First-principles data

Crystal  Symmetry  System  observed  Method  Remark  Bulk modulus B0 [GPa]
Re3Cr3Pt2  Amm2  -  -  PET-OMat-S (machine-learned potential)  -  258
Ta3WO8  P2/m  -  -  PET-OMat-S (machine-learned potential)  doubtful: it relaxed to a cell whose proportions differ from the given one's by over 8%  217
Cu3PO4F3  R3  -  -  MACE-MPA-0 (machine-learned potential)  -  31
Sn4S2SeTe  Pm  -  -  optB88-vdW  -  24
ScTaO4  P21  on the lattice of YTaO4  -  DFT-PBEsol  -  124
MoSTe  F-43m  -  -  PET-MAD-S 1.6 (machine-learned potential)  -  52
rhombohedral BN  -  -  bulk modulus 33.4 GPa (rhombohedral, energy-dispersive XRD)  DFT (LDA)  -  143
CaMg2Sb2  P-3m1  -  -  DFT (r2SCAN)  -  44